DFT results

- SrCaZnN2 in I4mm: DFT-r2SCAN elastic constant C11 139 GPa, elastic constant C12 32.3 GPa, elastic constant C13 43.8 GPa, elastic constant C33 205 GPa, elastic constant C44 25.0 GPa, elastic constant C66 53.2 GPa